Crystal & Space group & System & Functional & Remark & Result \\
\hline
MnCo2Sn4 & R-3m & - & DFT-HSE06 & - & wavenumber of the lowest-lying optical phonon at the Brillouin zone centre (negative if imaginary) 107.7 1/cm \\
CdSnSe2 & P4/mmm & - & RPA@r²SCAN & - & ΔEf -0.50 eV atom⁻¹ \\
SrCdZn & P4/nmm & - & DFT-HSE06 & - & C33 43.17 GPa; C44 20.31 GPa; VRH Poisson's ratio 0.280; aggregate compressional wave velocity VP 3.189 km/s; speed of sound (shear waves, polycrystal) 1.764 km/s; Debye characteristic temperature from elastic data 192.0 K \\
LiAuAl2S4 & I-4 & - & DFT (LDA) & doubtful: it includes the strain energy of another functional's geometry & ΔEf -1.04 eV atom⁻¹ \\
Mn7Ir & I4/mmm & - & AM05 & - & theoretical band-gap energy 0.00 eV \\
BaInBO3F2 & P63/m & - & DFT-PBEsol & - & wavenumber of the lowest-lying optical phonon at the Brillouin zone centre (negative if imaginary) 65.39 1/cm; mean clamped-ion dielectric constant 3.220; directionally averaged long-wavelength refractive index 1.794; linear birefringence (e-ray index minus o-ray index) -0.089 \\
HfAuAl & P6_3/mmc & - & DFT-HSE06 & - & density of states within about 0.2 eV of the Fermi energy 0.418 states/eV per atom; VRH shear modulus G 74.89 GPa; Hill Young's modulus EH 191.3 GPa; C11 262.5 GPa; C12 93.46 GPa; C13 104.7 GPa \\
In2AlAs2P & Cm & - & DFT-r2SCAN & - & effective mass of electrons 0.08 mₑ \\
ZrMoN & P4/nmm & at 12 GPa & MACE-MPA-0 (machine-learned potential) & - & V/N 13.1 A^3/atom \\
Er2BiTe & R-3m & - & DFT-PBEsol & doubtful & density of states within about 0.2 eV of the Fermi energy 3.803 states/eV per atom \\
Fr2BaCl4 & I4/mmm & - & PET-MAD-S 1.6 (machine-learned potential) & - & ΔEf -2.44 eV atom⁻¹ \\
InGa2P2As & Cm & on the lattice of InGa2P2Sb & DFT (LDA) & doubtful: the gap is so narrow that the bands may be crossed or inverted & theoretical band-gap energy 0.14 eV \\